When TiNb2TaC4 (P2/m) (+1.5% uniaxial strain along [100]) is calculated with PBE, the density of states within about 0.2 eV of the Fermi level is 0.352 states/eV per atom, the energy relative to the unstrained cell is 3.472 meV/atom and the uniaxial stress, positive in tension is 6.834 GPa. We ran PBEsol on α-germanium nitride (uniaxially strained by -0.75% along [1-100]) and found that its volume is 12 Å³/atom. When SiGeO4 (Cmmm) is calculated with PBE, the lowest optical phonon at the zone centre (negative if imaginary) is 184.9 cm⁻¹ and the mean electronic relative permittivity is 3.942. When cubic lanthanum aluminate (#221) (under uniaxial strain of +3% in the [111] direction, other dimensions fixed) is calculated with PET-OMAD-S (machine-learned potential), the lowest optical phonon at the zone centre (negative if imaginary) is -45.34 cm⁻¹. We ran PBEsol on monoclinic HfRu2NbO8 (#10) (remark: doubtful) and found that its net magnetic moment is 0.0 μB/atom. When tetragonal HfZr2Nb2N5 (#107) (under an applied pressure of 20 GPa) is calculated with BLYP, the density of states within about 0.2 eV of the Fermi level is 0.353 states/eV per atom. We ran PBEsol on rhombohedral Li7VO6 (#146) and found that its calculated band gap is 1.8 eV. When trigonal Sc3YIn2Ga3Sb9 (#157) is calculated with MACE-MPA-0 (machine-learned potential) (remark: without LO-TO splitting), the highest zone-center phonon frequency is 204 cm-1. We ran r²SCAN on tetragonal ordered BaZr0.5Ti0.5O3 (#123) (remark: doubtful) and found that its mean electron effective mass is 0.73 m_e. We ran PBE on orthorhombic zirconium germanate (#65) and found that its hole mass (harmonic mean over directions) is 1.716 m_e. We ran PBE on YScTi2O7 (C2) (+2% uniaxial strain along [100]) (remark: doubtful) and found that its mean electron effective mass is 3.59 m_e. When orthorhombic AlBNAs (#25) (under an applied pressure of 12 GPa) is calculated with WC, the calculated band gap is 0.0 eV.